{"compound": "Y2NiAg", "space_group": "Amm2", "system": "+6.75% shear strain between [001] and [100]", "method": "PBEsol+DMFT", "largest long-lived d-shell local moment in the paramagnetic state [μB]": 0.044, "largest unscreened (instantaneous) d-shell local moment [μB]": 0.998, "mass enhancement factor": 1.069}
{"compound": "TlRhF6", "space_group": "R-3", "method": "r²SCAN+SOC", "volume per atom [A^3/atom]": 13.5}
{"compound": "ScAl3N4", "space_group": "R3m", "method": "r²SCAN+D3(BJ)", "volume per atom [A^3/atom]": 11.3}
{"compound": "CsNaLiP", "space_group": "R3m", "method": "GGA-PBEsol", "C44 [GPa]": 2.16, "Voigt-Reuss-Hill Poisson ratio ν_VRH": 0.303}
{"compound": "Ga2BiSbO8", "space_group": "Cmmm", "method": "BEEF-vdW", "lowest Γ-point phonon frequency excluding acoustic modes (imaginary reported as negative) [cm⁻¹]": 93.62}
{"compound": "Ca2Pt3Zn", "space_group": "R-3m", "method": "TM", "volume per atom [A^3/atom]": 18.1}
{"compound": "TaNbCo3Cu", "space_group": "R3m", "system": "(0001) in-plane biaxial strain of +1.5%", "method": "r²SCAN+SOC", "volume per atom [A^3/atom]": 12.9}
{"compound": "InGa3Sb3As", "space_group": "Pm", "method": "r²SCAN", "ΔE_f [eV atom⁻¹]": -0.26}
{"compound": "HfV2SSe5", "space_group": "P3m1", "method": "DFT-LDA", "magnetic moment per atom [μB per atom]": 0.20}
{"compound": "SbSeCl", "space_group": "C2/m", "system": "(100) in-plane biaxial strain of +3%", "method": "DFT-LDA", "lowest Γ-point phonon frequency excluding acoustic modes (imaginary reported as negative) [cm⁻¹]": 48.83}
{"compound": "MoMnFeAl", "space_group": "P4mm", "method": "HSEsol", "remark": "without LO-TO splitting", "ω_max(Γ) [cm⁻¹]": 408}
{"compound": "Y2GeO5", "space_group": "Cmc2_1", "system": "(001) in-plane biaxial strain of +2%", "method": "r²SCAN+rVV10", "computed band gap [eV]": 2.78}
{"compound": "CaScZn4", "space_group": "Pmmm", "method": "GGA-PBEsol", "incompressibility [GPa]": 64}
{"compound": "Ti4NiZn", "space_group": "P4/mmm", "method": "PET-OMat-S (machine-learned potential)", "C44 [GPa]": 85.69, "Voigt-Reuss-Hill Poisson ratio ν_VRH": 0.317, "isotropic aggregate V_P [km/s]": 5.682, "shear sound speed (polycrystalline) [km/s]": 2.943, "θ_D from the mean sound velocity [K]": 393.5}
{"compound": "AlGa2P2Sb", "space_group": "Cm", "system": "-1% biaxial strain in the (100) plane", "method": "r²SCAN", "length of lattice vector a [Å]": 13.35, "unit cell dimension b [Å]": 3.979, "c-axis length [Å]": 5.629, "density [g/cm3]": 4.286, "⟨d_NN⟩ [Å]": 2.401, "shortest Sb–neighbor distance in the first coordination shell [Å]": 2.574}
{"compound": "CaAg2GaS4", "space_group": "I-42m", "method": "r²SCAN", "electronic density of states near the Fermi level (within about 0.2 eV) [states/eV per atom]": 0.288}